Formula & Symmetry & Case & Method & Remark & Result \\
\hline
Ni(PF$_3$)$_4$* → Ni(PF$_3$)$_3$* + PF$_3$* on the (110) face of NiAl, Al/Ni-terminated, with 7.3 CH$_3$ nm⁻² preadsorbed & - & 1.64 nm² surface supercell & harmonic transition-state theory on rev-vdW-DF2 & this method missed its lab check on clean surfaces' barriers; may be too fast, as any rise to the separated fragments isn't counted & log₁₀ of the forward rate constant k$_f$ (s⁻¹) at 200 °C 0.5; log₁₀ of the forward rate constant k$_f$ (s⁻¹) at 300 °C 2.9; log₁₀ of the forward rate constant k$_f$ (s⁻¹) at 400 °C 4.6; log10(s$_r$) at 300 °C, with s$_r$ the reactive sticking coefficient without blocking by the layer -10.2 \\
AlN(0001) slab at 75 % F coverage, counted per top-layer Al & - & etch step *AlF + HCl(g) → *AlF-Cl + H (on 1 N), where Cl is shared with Al (HCl splitting its H-Cl bond), at a site with one Al that starts bonded to F at 1.67, N at 1.91, N at 1.93 and N at 1.93 Å, 1.00 nm² cell & r2SCAN+rVV10 & the molecule first splits at other atoms; the polar slab has an unscreened field; the saddle covers only a later part of the step & zero-point contribution to the activation barrier measured from the adsorbed reactant -0.09 eV; ZPE correction to E$_{TS}$ (referenced to the separated reactants) 0.00 eV \\
Ir on 1L 1T-SnS$_2$ (one adsorbed atom) & - & - & r2SCAN+rVV10 & - & d$_{min}$(adatom–S) at the saddle point of the lowest-energy hopping path 2.25 Å; height above the topmost atom of the clean surface at the saddle point of the lowest-barrier hop 1.03 Å; Bader partial charge at the lowest-barrier hop's transition state 0.26 e; absolute Hirshfeld spin moment of the adatom at the saddle point of the easiest hop 0.84 Bohr magnetons \\
In-Ga-Zn oxide (amorphous, 4:1:1 metal atomic ratio) & - & Ga atom (bonded to 4 O; 3.21 Å from the defect) at an O vacancy (charge 0; the missing O was bonded to 2 In, 1 Ga and 1 Zn; nearest metals Zn at 1.7 Å, Ga at 2.0 Å, In at 2.4 Å, In at 2.6 Å and Ga at 3.2 Å) & HSE06 on r2SCAN geometries & such values missed their lab check; a learned potential made the glass & ⁷¹Ga quadrupole coupling constant (C_Q) 16.1 MHz \\
gas-phase ion-pair formation e⁻ + MnCp(CO)2(PH3) → MnCp(CO)2⁻ + PH3⁺ + e⁻ & - & - & ωB97M-V//ωB97X-D3(BJ) & not checked against measurements; the double hybrid and the other functionals disagree & thermodynamic threshold energy at 0 K 10.00 eV \\
Ge_Ga near the Al$_2$O$_3$/GaN(0001) interface & - & depth 3.5 Å in the GaN, Ga-polar (0001) face against Al$_2$O$_3$, interface 1 & r2SCAN & one site in one model; shallow levels aren't counted & equilibrium defect charge state across the full band gap of GaN 1 e \\
H-precovered Rh(111) (9.9 H per nm²) with adsorbed Rh(CH$_2$CHCH$_2$)(CO)$_2$ & - & 1.01 nm² surface supercell & optB88-vdW//rev-vdW-DF2 & the same calculation in rev-vdW-DF2 missed its lab check on clean surfaces & adsorption energy ΔE$_{ads}$ (exothermic negative) -3.04 eV; change in E$_{ads}$ with respect to the pristine surface (positive = less strongly bound) 0.22 eV \\
monoclinic ZrO2 & P21/c & Ti on Zr's site next to Y on Zr's site, charge -1, atom: Ti with 7 O at 1.82 to 2.54 Å, part of the defect & PBEsol ΔSCF on r2SCAN geometries & such values missed their lab check, which had only other elements & Ti 2p core-level shift with respect to Ti_Zr in the 0 charge state -0.23 eV \\